Simulation summary

| compound | symmetry | theory | remark | bulk over shear modulus | longitudinal sound speed [km/s] | transverse sound speed [km/s] | mean sound speed [km/s] | Debye temperature [K] | minimum lattice thermal conductivity [W/(m K)] |
|---|---|---|---|---|---|---|---|---|---|
| Co-Ni-Cu compound Co₂NiCu | R3m | r2SCAN | metallic, and in good metals electrons carry most of the heat | 2.25 | 5.93 | 3.13 | 3.50 | 471 | 1.4 |
| BiCoRuO6 | P312 | r2SCAN+U | metallic, and in good metals electrons carry most of the heat | 1.82 | 5.62 | 3.16 | 3.52 | 463 | 1.3 |
| CaZn₇O₈ (calcium zinc oxide) | P3m1 | r2SCAN | - | 3.84 | 5.92 | 2.60 | 2.94 | 378 | 1.2 |
| Ba₃Ta₂S₈ (barium tantalum sulfide) | P2/m | r2SCAN+rVV10 | - | 2.39 | 3.76 | 1.95 | 2.18 | 222 | 0.50 |
| ZrYSbO₆ | P3̄1c | r2SCAN | - | 2.10 | 6.74 | 3.64 | 4.06 | 510 | 1.4 |
| CuIn₅Se₈ (copper indium selenide) | P4̄2m | r2SCAN+rVV10 | - | 2.02 | 3.34 | 1.83 | 2.04 | 201 | 0.43 |
| FeCo3 | P4/nmm | r2SCAN | metallic, and in good metals electrons carry most of the heat | 1.81 | 6.37 | 3.59 | 3.99 | 532 | 1.5 |
| Hf-Zr-V-Bi compound Hf₃Zr₃VBi₂ | P6̄2m | r2SCAN | metallic, and in good metals electrons carry most of the heat | 2.19 | 3.98 | 2.12 | 2.37 | 250 | 0.57 |
| C₂₀H₁₂N₂O₂ | P1̄ | r2SCAN+rVV10 | - | 2.23 | 3.87 | 2.05 | 2.29 | 325 | 1.0 |
| Ba-Ca-Mg compound Ba₂CaMg₃ | P4/mmm | r2SCAN | metallic, and in good metals electrons carry most of the heat | 1.62 | 3.51 | 2.04 | 2.27 | 200 | 0.37 |
| aluminium thiophosphate | P4̄2c | r2SCAN+rVV10 | - | 1.82 | 4.02 | 2.26 | 2.52 | 259 | 0.57 |
| Y-Mg-Rh-Sn compound YMg₂Rh₄Sn | R3̄m | r2SCAN | metallic, and in good metals electrons carry most of the heat | 2.09 | 5.20 | 2.81 | 3.13 | 367 | 0.93 |